- Al(Me-amd) adsorbed on Al/Cu-terminated η2-CuAl(001) (axes b < c < a), Me-amd: N,N'-dimethylacetamidinate: rev-vdW-DF2 d_Al–C of the adsorbed species 2.54 Å, C–C bond length in the adsorbate 1.52 Å
- Al(CH₃)₂* on Al-terminated RuAl(100) at a preadsorbed Cp coverage of 3.1 nm⁻², simulation cell of 1.61 nm² in the surface plane: rev-vdW-DF2 (remark: an adsorbed state may be short-lived) d_Al–C of the adsorbed species 1.97 Å, d_C–H of the adsorbed species 1.10 Å